Simulation summary

Compound & System & Functional & Remark & Result \\
\hline
polar orthorhombic (Pca21) ZrO$_{2}$ with Nb on 12.5% of the cation sites and N on 6.25% of the anion sites & stress-free, one quasi-random Zr28Nb4O60N4 cell & LDA & not checked against measurements & lattice parameter a 5.200 Å; cell length b 4.993 Å; lattice constant c 5.021 Å \\
Ca-substituted perovskite SrTiO$_{3}$ (4 Ca on Sr sites per 8 formula units) & one quasi-random cell, (111) film at 0% biaxial strain, space group P1, pseudocubic axes a ≤ b ≤ c & r2SCAN+rVV10 & not checked against measurements & lattice parameter a 3.852 Å; unit-cell dimension b 3.857 Å; lattice parameter c 3.890 Å; formula unit volume V$_{fu}$ 57.80 Å^3 \\